Simulation summary

Within hybrid DFT (HSE06), a neutral Pd-on-Zn antisite in ZrPd6Zn (P4/mmm) (32-atom cell, from the pure elements) (remark: doubtful: it includes the strain energy of another functional's geometry) is found to have a formation energy of 1.5 eV.
Ca3Zn2Ga (P-3m1) was studied in MACE-MPA-0 (machine-learned potential), where its volume equals 25 Å³ per atom.
Within HSE03, A15 PtNb<sub>3</sub> (Pm-3n) is found to have a density of states within about 0.4 eV of the Fermi level of 0.951 states/eV per atom.
Within hybrid DFT (HSE06), the point defect Ir<sub>Pt</sub> (site 2 of 3) in Pt<sub>3</sub>Si (C2/m) (substitution level 1/24) is found to have a substitution energy of 0.6 eV.
V4Mn7NiGa4 (P-43m) was studied in DFT (r2SCAN) (remark: doubtful), where its volume equals 14 Å³ per atom.
Within PBEsol+DMFT, Al<sub>8</sub>Co<sub>2</sub>Fe (Immm) (remark: not the ground state) is found to have a largest lasting moment of a d shell in the paramagnet of 0.641 μB and a largest instantaneous moment of a d shell of 1.738 μB.
The (100) facet of AlRh<sub>5</sub> (Cmmm) (thickness t = 11.3 Å) was studied in DFT (r2SCAN), where its work function equals 4.9 eV.
Within DFT (r2SCAN), the (110) surface of CaZr4Zn5 (P4/mmm) (4.7 Å film) is found to have a surface energy of 1.5 J/m².